formula & symmetry & theory & remark & ⟨dNN⟩ (Sr site, 4-fold coordination) [angstrom] \\
\hline
SrZrO3 & P4mm, #99 & r²SCAN & doubtful & 2.717 \\